Calculated properties

Within SOGGA, tetragonal Ba2UMnS2O4 (I4/mmm, tetragonal) is found to have a formation enthalpy of -2.31 eV/atom.
Within PET-OMat-S (machine-learned potential), LaRhSi2 (Cmcm) is found to have a formation enthalpy of -0.94 eV/atom.
A freestanding sheet of monoclinic hafnium platinum sulfide HfPt3S8 (C2/m, monoclinic) (layer number N = 1) was studied in rVV10, where its formation enthalpy equals -0.61 eV/atom.
rhombohedral scandium nitride Sc5N4 (R-3m, rhombohedral) was studied in DFT-LDA (remark: doubtful: it includes the strain energy of another functional's geometry), where its formation enthalpy equals -2.08 eV/atom.
hexagonal intermetallic Ru7Co (P-6m2, hexagonal) was studied in MACE-MPA-0 (machine-learned potential), where its formation enthalpy equals 0.05 eV/atom.
V5Pt4Ni (P4/mmm) was studied in GGA-PBEsol, where its formation enthalpy equals -0.49 eV/atom.
monoclinic Sb2SeTe2 (C2/m, monoclinic) was studied in rev-vdW-DF2, where its formation enthalpy equals -0.17 eV/atom.
Within GGA-PBEsol, orthorhombic CdHgSSe (Pmn21, orthorhombic) is found to have a formation enthalpy of -0.39 eV/atom.
tetragonal KLaZrSnO6 (I-4, tetragonal) was studied in GGA-PBEsol, where its formation enthalpy equals -2.72 eV/atom.
rhombohedral magnesium zirconium nitride MgZr2N (R3m, rhombohedral) was studied in r²SCAN, where its formation enthalpy equals -0.97 eV/atom.
Mg5Rh6Sn (Cmmm) was studied in GGA-PBEsol, where its formation enthalpy equals -0.51 eV/atom.
Within r2SCAN+SOC, rhombohedral yttrium hafnium phosphide YHfP2 (R-3m, rhombohedral) is found to have a formation enthalpy of -1.65 eV/atom.